DFT results

According to DFT-PBEsol, hexagonal ZnWN2 (P63/mmc) (remark: without LO-TO splitting) has a highest phonon wavenumber at q = 0 (without LO–TO splitting) of 728 cm-1.
At the HSE03 level, the tetragonal SrSeO4 (001) surface (I41/a) (slab thickness = 6.1 Å) shows an IP of 8.25 eV.
At the r²SCAN+SOC level, H_{i}^{0} in rhombohedral Ti4Pt3 (R-3) (28-atom supercell) shows a D(E) averaged from about 0.4 eV below to about 0.4 eV above EF of 0.941 states/eV per atom.
According to PET-OMat-S (machine-learned potential), Cr_{Mn} in tetragonal CsLiMnTe2 (I-4m2) (substituted fraction x = 1/5) (remark: not the ground state) has a substitutional energy of 0.75 eV.
At the SevenNet-0 (machine-learned potential) level, orthorhombic Y3ZnN (Cmcm) shows an average volume per atom of 21.5 A^3/atom.
At the DFT-r2SCAN level, B substituting for Zn (site 1 of 2) in black ZnP$_{2}$ (1 in 8) shows an a-axis lattice constant of 8.565 angstrom, a unit-cell edge length b of 7.182 angstrom, a c-axis length of 7.500 angstrom, a ⟨d⟩ from the doped site to its 4 NNs of 2.075 angstrom and a relative change in volume per atom of -4.423 %.
According to HSE03+SOC, the orthorhombic BaCa2Au2 (010) surface (Cmc21) (slab thickness = 14.6 Å) (remark: doubtful) has a D(E) averaged from about 0.2 eV below to about 0.2 eV above EF of 0.647 states/eV per atom.
At the DFT-PBEsol level, monoclinic Y2Co2In (C2/c) shows a polycrystalline Poisson's ratio ν (Hill average) of 0.327, a polycrystalline longitudinal sound velocity of 4.532 km/s, a polycrystalline transverse sound velocity of 2.298 km/s and a Debye temperature from elastic constants of 286.7 K.